Calculated properties

## an adatom of Au on free-standing monolayer WSi2N4
dielectric-dependent range-separated hybrid r2SCAN results
remark: such values missed their lab check
transition level ε(0/-) measured from the VBM: 1.50 eV
transition level ε(0/-) measured down from the CBM: 1.76 eV
charge-state transition energy E(0/-1) on the absolute vacuum scale: -4.29 eV

## freestanding Hf₀.₅Zr₀.₅O₂ membrane with (1̄11) faces and 6 cation layers, derived from the monoclinic P21/c polymorph, layered Hf/Zr ordering, 2 adsorbed H₂O per face, 44 Å² surface cell
one-shot HSE06 on r2SCAN+rVV10 orbitals and geometries results
remark: this method missed its lab check; sensitive to the arrangement of H; the k-mesh can miss a band edge
IE from the bulk valence band edge (higher-E_vac face): 7.33 eV
bulk-referenced IP of the surface with the lower vacuum energy: 7.29 eV

## aluminium nitride in P6₃mc, Al primary knock-on atom (PKA), wurtzite phase, primary knock-on atom with 4 N nearest neighbors, 192-atom simulation cell, T = 0 K, initial velocity along [-0.73 1 -0.27 -0.28], 43° from the vector to a nearest neighbor, aimed 1.0 Å wide of the N atom 3.5 Å ahead, one 88.7 eV recoil event
PBEsol on r2SCAN geometries results
remark: not checked against measurements
E_stored (relaxed defect configuration): 7.21 eV

## Mg_Si substitutional defect at the (011) twin boundary of MnP-type NiSi, segregant areal density 3.01 nm^-2
r2SCAN + Landauer transport results
remark: this method missed its lab check on pure metals' clean boundaries; the solute hardly binds there; the solute's site lies off the boundary plane; may not be converged
segregation-induced change in GB specific resistance: 0.56 fΩ m²
resistance-area product: 2.39 fΩ m²
mean electron reflection probability: 57.4 %
Landauer conductance per unit cross-sectional area: 0.2397 ×10¹⁵ S/m²

## V_O near the a-La₂O₃/a-SiO₂ interface, 5.9 Å into the amorphous SiO2 from interface 1, total charge 0, reaction: Si-Si + H2 → Si-H + H-Si
r2SCAN + harmonic transition-state theory results
remark: one path at one site in one model; only H's modes are counted; no tunnelling; not checked against measurements
forward H/D kinetic isotope effect at 125 °C: 1.6
forward H/D kinetic isotope effect at 400 °C: 1.9
k_H/k_D for the reverse reaction at 125 °C: 2.7
k_H/k_D for the reverse reaction at 400 °C: 1.9

## the reaction N2O* → NO* + N* on Mo(110) precovered with 1.7 PhEt per nm², 1.75 nm² cell, PhEt: ethylbenzene
optB88-vdW//rev-vdW-DF2 results
remark: the same calculation in rev-vdW-DF2 missed its lab check on clean surfaces' barriers; it may split as it lands; the search may have missed a lower arrangement of the layer
transition-state energy relative to the adsorbed reactant: 0.49 eV

## Si(110):H with a single H on every topmost Si atom, N atom (in F2HN, which has no bond to the surface; bonded to H and 2 F; donating an H bond to F) of reacted NF3 (split into F2HN (with H from the slab, with no bond to the surface) and F (on Si)), coverage = 0.80/nm2
r2SCAN ΔSCF on r2SCAN+rVV10 geometries results
remark: not checked against measurements; other products may be lower; less sure, as electrons probably drifted into a level that the hole pulls down; a charge-transfer final state, so the main line may lie higher
shift in N 1s core ionisation energy relative to nitrogen attached to 3 F in NF₃ gas: -6.07 eV
final-state contribution to the N 1s core-level shift relative to N bonded to 3 F in gas-phase NF₃: -2.60 eV

## gas-phase ligand-exchange reaction WH(O)₂Cl + AlH₃ → WH₂(O)₂ + AlH₂Cl
ωB97X-D3(BJ) results
298 K reaction entropy at 1 bar: 6.5 J/(mol K)
ΔZPE_rxn: 4.2 kJ/mol

## adsorbate-free (100) surface of Si₀.₅Ge₀.₅ with p(2×2)-ordered tilted dimers, F atom (in F5W; bonded to W, and to Si of the surface) of reacted WF6 (split into F5W (on Ge and Si) and F (on Si)), coverage = 0.82/nm2
r2SCAN ΔSCF on r2SCAN+rVV10 geometries results
remark: its lab check passed, but had no case like this; one random arrangement of the alloy; other products may be lower; less sure, as electrons probably drifted into a level that the hole pulls down
BE(F 1s) relative to E_vac of the surface prior to adsorption (single-line experimental calibration): 691.07 eV

## an extra K atom in amorphous Zr41Si11N48, relaxed from the largest voids, mean over sites
RPBE on r2SCAN geometries results
remark: not checked against measurements; a learned potential made the glass
E_sol vs. bulk K: 1.24 eV

## monoclinic zirconium(IV) oxide, magnesium incorporated on the zirconium sublattice complexed with carbon incorporated on the oxygen sublattice, charge +1, spin 1/2, on the O site with 3 Zr at a mean 2.09 Å, about C1 symmetry, nucleus: Zr with 6 O at 2.02 to 2.33 Å and 1 C at 2.36 Å, 2.36 Å from the atom with the most spin
DD-PBE0 on HSE06 geometries results
remark: this charge is never the stable one; the isotropic part lacks core polarization
anisotropic component (A∥ − A_iso)/2 of the ⁹¹Zr hyperfine tensor: -6.78 MHz

## indium gallium zinc oxide in P2/m, zinc vacancy complexed with nitrogen incorporated on the oxygen sublattice, cation-ordered structure, O site coordinated by 2 Ga + 2 Zn (mean distance 1.99 Å), total magnetic moment 2 μB for q = +1 and 1 μB for q = 0
HSE06 + one-dimensional multiphonon theory results
remark: one charge is never the lowest (negative U); such values missed their lab check badly, and real capture can be far faster
σ_p (direct multiphonon, 300 K, q = 0): 3.1e-19 cm²
σ_p (direct multiphonon, 150 K, q = 0): 9.9e-20 cm²
σ_p (direct multiphonon, 450 K, q = 0): 8.8e-19 cm²
C_p (300 K, direct multiphonon capture, defect charge q = 0 before capture): 2.6e-12 cm³/s
activation energy of the hole capture cross section near 300 K for charge state 0: 0.06 eV

## a-In-Ga-O (cation ratio In:Ga = 1:2), O atom (bonded to 2 In and 1 Ga; 1.84 Å from the defect) at interstitial H (charge +1; as a hydroxyl; nearest metals Ga at 2.4 Å, In at 2.6 Å, In at 2.7 Å, In at 2.9 Å and Ga at 3.1 Å)
HSE06 on r2SCAN geometries results
remark: such values missed their lab check; a learned potential made the glass
¹⁷O QCC (C_Q): 5.11 MHz

## hafnon (hafnium(IV) silicate), hydrogen at an interstitial site complexed with boron incorporated on the silicon sublattice, charge -1, spin 1/2, about C1 symmetry, nucleus: B with 3 O at 1.44 to 1.48 Å, part of the defect and with the most spin
r2SCAN on HSE06 geometries results
remark: this charge is never the stable one
C_Q(¹¹B): -0.53 MHz
Voronoi spin population of the atom: 0.429 electrons

## YCl₂ + SiCl₄ abstraction channel of the gas-phase YCl₃ + SiCl₃ reaction
ωB97X-D3(BJ) results
q_Hirshfeld(Y) in product 1: 0.60 e
length of the newly formed Si–Cl bond in the second product: 2.02 angstrom
second-product Mayer bond order for the newly created Si–Cl bond: 1.25
Hirshfeld charge on Si in the second product: 0.34 e

## Mo diffusion along the Σ3(112)[11̄0] symmetric tilt GB in fcc Rh
RPBE results
remark: the same calculation in r2SCAN missed its lab check
Q along [11̄0] (formation + migration): 2.53 eV
Q along [111̄] (formation + migration): 2.64 eV
minimum activation energy over directions, referenced to bulk diffusion: -1.15 eV
activation enthalpy of s·δ·D_gb relative to volume diffusion, lowest-energy direction: -1.21 eV

## the reaction HCOOH* → HCO* + OH* on Ru(0001) precovered with 2.9 CH2CHCH2 per nm², 1.02 nm² cell
r2SCAN+rVV10//rev-vdW-DF2 results
remark: the same calculation in rev-vdW-DF2 missed its lab check on clean surfaces' barriers; an adsorbed state may be short-lived
activation energy of the reverse reaction from the separately adsorbed products: 0.83 eV

## a-SiO₂ capped with 2.1 trimethylsiloxy and 2.1 OH groups per nm², C atom (in C2H4O; bonded to H, O and C, and to C of the surface) of reacted MeCHO (turned into C3H7O (with CH3 from the slab, on Si)), coverage = 0.69/nm2
HSE06 ΔSCF on r2SCAN+rVV10 geometries results
remark: not checked against measurements; one small patch, and a learned potential made the glass; the surface is metastable, as it has a lower form; other products may be lower
core-level C 1s binding-energy shift (relative to C bonded to H, O and C in gaseous MeCHO): -2.80 eV

## amorphous Al2O3 between TaN(001) electrodes with 4.8 more O per nm², Ta atom (bonded to 1 O at 1.77 Å and 5 N at 2.12 to 2.38 Å; bonded to the added O; in the electrode's outer plane) at interstitial O (2.0 Å into the amorphous Al2O3 from the electrode's outer plane) in a stack
r2SCAN ΔSCF results
remark: atoms' shifts narrowly missed their lab check; one small model of the interface; the stack has a lower, rebuilt form; includes a wider rearrangement of the stack; atoms move off their sites
Ta 4f BE shift vs. TaF₅(g) (solid from E_F, gas from E_vac): -10.93 eV
ΔBE of Ta 4f (reference: mean line inside the electrode, defect absent): 0.81 eV

## molybdenum hemicarbide in Pbcn, chromium at an interstitial site
r²SCAN results
remark: not checked against measurements
E_sol(Cr) vs. bulk Cr: 4.48 eV

## one adsorbed palladium atom at a step with a triangular microfacet (B type) on the (111) surface of aluminum
transition-state theory on RPBE with r2SCAN+rVV10's prefactor results
remark: the same calculation in r2SCAN+rVV10 missed its lab check on barriers; the adatom is metastable, as it's lower once it enters or rearranges the surface
hop frequency per pathway for crossing the descending step at 25 °C: 2500 s⁻¹
hop frequency per pathway for crossing the descending step at 100 °C: 160000 s⁻¹
hop frequency per pathway for crossing the descending step at 250 °C: 1.9e+07 s⁻¹
hop frequency per pathway for crossing the descending step at 400 °C: 2.6e+08 s⁻¹

## CH₃N(CH)CHCH* dissociation into CH₃NCH* and C₂H₂* on the Co/Si-terminated CoSi₂(110) surface
r2SCAN+rVV10//rev-vdW-DF2 results
remark: not checked against measurements
reaction energy E_rxn, non-interacting separate adsorbates: -0.46 eV

## β-Si₃N₄ (0001) with surface densities of 6.0 nm⁻² for NH₂ and 6.0 nm⁻² for NH, C atom (in a molecule with no bond to the surface; bonded to 3 H and C; one of 6 alike) of intact adsorbed Mo(NtBu)2(NMe2)2, coverage = 0.67/nm2
PBEsol ΔSCF on r2SCAN+rVV10 geometries results
remark: not checked against measurements
core-level C 1s binding-energy shift (relative to C bonded to 3 H and C in gaseous Mo(NtBu)2(NMe2)2): -0.46 eV

## a bilayer of ZrSSe (Se-Zr-S from the bottom) on ZrS2 in AbC BcA stacking, sites lettered from the bottom, anions in capitals, strained to a common lattice
optB86b-vdW results
remark: not checked against measurements
Δφ (electrostatic potential in vacuum, above minus below): 52.5 mV
frequency of the shearing vibration between rigid layers: 11.6 cm^-1
LB mode frequency (rigid-layer approximation): 36.1 cm^-1

## sinoite (disilicon dinitride oxide), titanium incorporated on the silicon sublattice, net spin moment: 2 μB for charge -2, 1 μB for charge -3, metastable defect configuration for charge -2
r²SCAN results
remark: one charge is never the lowest (negative U)
configuration coordinate displacement ΔQ for the -2/-3 transition: 1.60 amu^½ Å
largest shift in atomic position between the relaxed -2 and -3 charge states: 0.23 angstrom

## α-Al2O3 in R-3c, Cl on O's site next to La on Al's site, charge 0, spin 1/2, about C1 symmetry, nucleus: O with 4 Al at 1.80 to 1.99 Å, 3.34 Å from the atom with the most spin
r2SCAN on HSE06 geometries results
remark: this charge is never the stable one
¹⁷O C_Q: 3.23 MHz
Voronoi spin population of the atom: 0.093 electrons

## Zr(CH₃)I₃* + H* → ZrI₃* + CH₄* on Al-terminated D0₂₃-ZrAl₃(110)
rev-vdW-DF2 results
stretched Zr-C bond length in the TS geometry (bond breaking): 2.45 angstrom
length of the forming C-H bond in the transition state: 1.47 angstrom
ν_imag of the transition state (magnitude, slab frozen): 992 cm^-1
transition-state net Bader charge of the adsorbate: -1.21 e
change in forward activation energy on including zero-point energy: 0.01 eV

## monoclinic HfO2 in P21/c, Lu on Hf's site next to Ta on Hf's site, charge +1, spin 1/2, about C1 symmetry, nucleus: O with 2 Hf at 2.14 to 2.16 Å and 1 Lu at 2.33 Å, with the most spin
PBEsol on HSE06 geometries results
Fermi contact hyperfine coupling a_iso of ¹⁷O: -17.5 MHz
anisotropic ¹⁷O hyperfine coupling constant b (A∥ = a + 2b): -67.7 MHz
¹⁷O C_Q: -7.53 MHz
Voronoi spin population of the atom: 0.463 electrons

## 4H-carborundum, titanium incorporated on the silicon sublattice complexed with chlorine incorporated on the carbon sublattice, 4H polytype, charge -1, spin 1, on the quasi-cubic site of C and the quasi-cubic site of Si, about Cs symmetry, nucleus: C with 4 Si at 1.87 to 1.89 Å, 4.04 Å from the atom with the most spin, mean of 2 alike
HSE results
¹³C hyperfine A-tensor eigenvalue closest to zero: 7.05 MHz
principal ¹³C hyperfine coupling constant of intermediate magnitude: 7.31 MHz
largest-magnitude principal component of the carbon-13 HFC tensor: 8.54 MHz
core polarisation term of the ¹³C isotropic HFCC: -0.16 MHz

## HCl* dissociation to Cl* + H* on Si-terminated Mo₃Si(110) at a preadsorbed O density of 11.8 nm⁻², 1.35 nm² of surface per periodic cell
harmonic transition-state theory on r2SCAN+rVV10//rev-vdW-DF2 results
remark: the same calculation in rev-vdW-DF2 missed its lab check on clean surfaces' barriers; the surface itself rearranges; an adsorbed state may be short-lived; the layer has a lower arrangement that the search missed
log10(k_1/s⁻¹), forward step, T = 200 °C: 5.9
log10(k_1/s⁻¹), forward step, T = 300 °C: 7.1
log10(k_1/s⁻¹), forward step, T = 400 °C: 8.0

## (0001)-oriented wurtzite Al₀.₆₇Sc₀.₃₃N between short-circuited titanium-terminated TiN(111) electrodes, 8 cation planes thick, ordered alloy with zigzag chains of the rarer cation, rock-salt TiN strained to fit the film, abrupt single-domain model, polarized from bottom to top, with one added H atom in the layer of cation plane 3 from the bottom, one per 55 Å², neutral cell, planes counted from the interface that the polarization points away from
r2SCAN+rVV10 results
remark: not checked against measurements; the electrode is strained by up to 5.6%
mean net Bader charge on the cations of cation layer 1: 2.13 e
mean net Bader charge on the cations of cation layer 2: 2.23 e
mean net Bader charge on the cations of cation layer 3: 2.23 e
mean net Bader charge on the cations of cation layer 4: 2.22 e
mean net Bader charge on the cations of cation layer 5: 2.22 e
mean net Bader charge on the cations of cation layer 6: 2.22 e

## amorphous TiSi2O6, reaction Ti-O + NH3 → Ti-NH2 + H-O of one molecule with one Ti-O bond, at one 1.93 Å bond picked as typical, with the attacked Ti bonded to 5 O, and the leaving O to 3 Ti at angles of 92° and 128° to the bond
r2SCAN+rVV10 results
remark: not checked against measurements; a learned potential made the glass; other bonds change too; the search is unsure in glasses with a metal
energy of the unreacted molecule adjacent to the bond vs. the isolated molecule and guest-free glass: -1.25 eV